Calculated properties

transition-state theory on r²SCAN+rVV10 (no better than guessing on published processes) run on Cu2O(100) model of Cu native oxide (5.6 bridging OH nm⁻²) compared with the methylated amorphous SiO2 model of SiOCH (2.8 Si-CH3 nm⁻², 1.4 OH nm⁻²), initial uptake of tricarbonyl(trimethylenemethane)ruthenium after the inhibitor bis(dimethylamino)dimethylsilane (100 Pa; a full layer wherever it stays), precursor at 10 Pa (remark: this method missed its lab check on sticking probabilities; first steps on ideal surfaces, not a film's selectivity; one patch of a glass that a learned potential made; the limits are for a further step that takes 1 s or no time; the slab may have a lower form; this approach missed its lab check on selectivity; uptake on SiOCH may be too high; uptake on oxidised Cu is rough) finished: lower end of the estimated range of log10 of the oxidised Cu versus SiOCH uptake-rate ratio at 150 °C = 3.3, lower end of the estimated range of log10 of the oxidised Cu versus SiOCH uptake-rate ratio at 250 °C = 3.6, lower end of the estimated range of log10 of the oxidised Cu versus SiOCH uptake-rate ratio at 350 °C = 2.9, upper limit of log10 of the uptake rate on oxidized Cu over that on SiOCH at 150 °C = 8.7, upper limit of log10 of the uptake rate on oxidized Cu over that on SiOCH at 250 °C = 7.0, upper limit of log10 of the uptake rate on oxidized Cu over that on SiOCH at 350 °C = 5.8